Calculated properties

## Zr3O5(O2) (P2_1/m)
r2SCAN+rVV10 results
total magnetic moment per atom: 0.00 μB/atom

## MoBr3 (R-3c)
HSE06+D3 results
total magnetic moment per atom: 0.00 μB/atom

## TiO(NO3)2 (I-4)
r2SCAN+rVV10 results
total magnetic moment per atom: 0.00 μB/atom

## AuIn2GaO5 (P63/mmc)
r2SCAN meta-GGA results
total magnetic moment per atom: 0.00 μB/atom

## MnFe2Al2 (I4mm)
r2SCAN meta-GGA results
total magnetic moment per atom: 1.57 μB/atom

## ScPtGe2As5 (P3m1)
r2SCAN+rVV10 results
total magnetic moment per atom: 0.00 μB/atom

## AgCu2AsO4 (P-1)
r2SCAN+rVV10 results
remark: the magnetic order is undecided
total magnetic moment per atom: 0.00 μB/atom

## LuVO3 (Pnma)
r2SCAN meta-GGA results
total magnetic moment per atom: 0.40 μB/atom

## LiSrCuO2 (P-1)
r2SCAN meta-GGA results
total magnetic moment per atom: 0.00 μB/atom

## AgMg2F6 (P4_2/mnm)
HSE06 hybrid DFT results
total magnetic moment per atom: 0.00 μB/atom

## La2Pd2S5 (C2/m)
r2SCAN+rVV10 results
total magnetic moment per atom: 0.00 μB/atom

## HfMoMn (Imma)
r2SCAN meta-GGA results
total magnetic moment per atom: 0.00 μB/atom

## LuYMn4 (F-43m)
r2SCAN meta-GGA results
total magnetic moment per atom: 0.00 μB/atom

## Ca3LaGaSb4 (P21/c)
r2SCAN meta-GGA results
total magnetic moment per atom: 0.00 μB/atom

## Cu2Mo2O5 (Pmma)
r2SCAN meta-GGA results
total magnetic moment per atom: 0.00 μB/atom

## La2PdAgBi4 (Pccm)
r2SCAN+rVV10 results
total magnetic moment per atom: 0.00 μB/atom

## HfGe3 (Pmma)
r2SCAN meta-GGA results
total magnetic moment per atom: 0.00 μB/atom

## CoIr (Pnma)
r2SCAN meta-GGA results
total magnetic moment per atom: 1.04 μB/atom

## Sb2F7 (P2_1/m)
r2SCAN+rVV10 results
total magnetic moment per atom: 0.00 μB/atom

## Nb4V3Mn11 (P-3m1)
r2SCAN meta-GGA results
remark: the magnetic order is undecided
total magnetic moment per atom: 0.23 μB/atom

## LiMnCuGa (F-43m)
r2SCAN meta-GGA results
total magnetic moment per atom: 1.00 μB/atom

## Ti2MnSb3 (P63/mmc)
r2SCAN meta-GGA results
total magnetic moment per atom: 0.67 μB/atom

## Zr2AlSb2 (Cmce)
r2SCAN+rVV10 results
total magnetic moment per atom: 0.00 μB/atom

## ScMo2N3 (C2/m)
r2SCAN meta-GGA results
total magnetic moment per atom: 0.00 μB/atom

## MnFe2O4 (R-3)
r2SCAN meta-GGA results
total magnetic moment per atom: 0.00 μB/atom
lab value: MnFe2O4 (spinel, Fd-3m): saturation moment per atom = 0.714 μB

## NaTiSe2 (R-3m)
r2SCAN meta-GGA results
remark: the magnetic order is undecided
total magnetic moment per atom: 0.00 μB/atom

## Co3MnF12 (C2/c)
HSE06 hybrid DFT results
total magnetic moment per atom: 0.00 μB/atom

## Na2MnNb2O5 (R3m)
r2SCAN+U results
total magnetic moment per atom: 0.00 μB/atom

## Ba4Mn2Hf2O11 (P42/mmc)
r2SCAN meta-GGA results
total magnetic moment per atom: 0.00 μB/atom

## BiRuTaO7 (P2_1)
r2SCAN+rVV10 results
total magnetic moment per atom: 0.00 μB/atom

## CaMnAl2O6 (P2_12_12_1)
r2SCAN+U results
remark: the magnetic order is undecided
total magnetic moment per atom: 0.00 μB/atom

## NiCu2GeP4 (I-4)
r2SCAN+rVV10 results
total magnetic moment per atom: 0.00 μB/atom